Task: estimate the r2SCAN meta-GGA result for BaIn4 in I4/mmm.
Answer: dip position in the reflection spectrum 720 nm and reflectance R(λ$_{dip}$) 58 %